Simulation summary

the gas-phase silylation WCl5 + SiHCl3 → W(SiCl3)Cl4 + HCl
functional: PBE0-D3(BJ)//ωB97X-D3(BJ) (ωB97X-V for some structures)
remark: not checked against measurements; strong spin-orbit coupling is left out
activation enthalpy ΔH‡ at 298 K for the doublet pathway from isolated reactants: 110.4 kJ mol⁻¹

gas-phase oxidative addition CoCp(CO) + CH3CH2I → Co(C2H5)CpI(CO)
functional: r²SCAN-D4//ωB97X-D3(BJ)
remark: the same calculation in ωB97M-V missed its lab check on activation energies; backside and radical paths weren't searched
enthalpic barrier at 298 K from infinitely separated reactants along the triplet reaction path: 23.6 kJ mol⁻¹

gas-phase reaction SbH2(NHMe) → SbH3 + HN=CH2
functional: ωB97M(2)//PBE0-D3(BJ)
remark: not checked against measurements
single-step barrier height in enthalpy at 298 K: 308.2 kJ mol⁻¹

the gas-phase ligand exchange Zn(CH3)2 + Si2H6 → ZnH(CH3) + CH3SiH2SiH3
functional: ωB97M-V//ωB97X-D3(BJ)
remark: not checked against measurements
enthalpy of the singlet transition state relative to the separated reactants at 298 K: 141.3 kJ mol⁻¹

the gas-phase reaction TiCp(NMe2)3 + HF → TiCpF(NMe2)2 + HNMe2
functional: ωB97M-V//PBE0-D3(BJ)
remark: not checked against measurements; the reactants first form a complex; the barrier from the reactants' complex may be much higher
ΔH^‡ at 298 K for one step, referenced to isolated reactants: -34.6 kJ mol⁻¹
one-step free-energy barrier at T = 298 K and p = 1 bar, measured from the isolated reactants: 16 kJ mol⁻¹
one-step free-energy barrier at T = 500 K and p = 1 bar, measured from the isolated reactants: 51 kJ mol⁻¹
one-step free-energy barrier at T = 700 K and p = 1 bar, measured from the isolated reactants: 86 kJ mol⁻¹

gas-phase reaction Co(EtCp)2 → Co + [CH3][CH2][C]1[CH][CH][CH]([CH]2[CH][CH][CH][C]2[CH2][CH3])[CH]1
functional: ωB97M(2)//PBE0-D3(BJ)
remark: the same calculation in ωB97M-V missed its lab check on main-group barriers; the saddle lies below the separated products; a ground state's spin is unsure; a bond opens before this saddle, over an unknown barrier; the products need a change of spin
activation enthalpy of an individual reaction step at 298 K: 316.4 kJ mol⁻¹

the gas-phase reaction MoCl4 + NH3 → MoCl3(NH2) + HCl
functional: PBE0-D3(BJ)
remark: not checked against measurements; the barrier from the reactants' complex may be much higher
ΔH^‡ at 298 K for one step, referenced to isolated reactants: 48.4 kJ mol⁻¹
ΔS_act at 298 K, 1 bar (one step, reactants at infinite separation): -132 J/(mol K)

gas-phase reaction W(NEt2)6 + NH3 → W(NH2)(NEt2)5 + HNEt2
functional: ωB97M(2)//PBE0-D3(BJ)
remark: not checked against measurements; the barrier from the reactants' complex may be much higher
ΔH^‡ at 298 K for one step, referenced to isolated reactants: 283.2 kJ mol⁻¹

gas-phase reaction ZnH(NH2) → Zn + NH3
functional: ωB97M-V//PBE0-D3(BJ)
remark: not checked against measurements; spin-contaminated
single-step barrier height in enthalpy at 298 K: 281.7 kJ mol⁻¹
one-step activation free energy at 298 K and 1 bar: 281 kJ mol⁻¹
one-step activation free energy at 500 K and 1 bar: 280 kJ mol⁻¹
one-step activation free energy at 700 K and 1 bar: 280 kJ mol⁻¹

gas-phase ligand-exchange reaction MoCl₄ + SiH₂I₂ → MoCl₃I + SiH₂ClI
functional: ωB97M-V//ωB97X-D3(BJ)
remark: not checked against measurements
enthalpic barrier at 298 K from infinitely separated reactants along the triplet reaction path: 62.8 kJ mol⁻¹

gas-phase reaction GeMe3(NEt2) → GeMe3(NHEt) + C2H4
functional: r²SCAN-D4//PBE0-D3(BJ)
remark: not checked against measurements
single-step barrier height in enthalpy at 298 K: 247.5 kJ mol⁻¹

gas-phase reaction La(iPrCp)3 + HF → La(iPrCp)2F + iPrCpH
functional: ωB97M(2)//PBE0-D3(BJ)
remark: not checked against measurements; the saddle lies below the separated products; the reactants first form a complex; the barrier from the reactants' complex may be much higher
ΔH^‡ at 298 K for one step, referenced to isolated reactants: -14.4 kJ mol⁻¹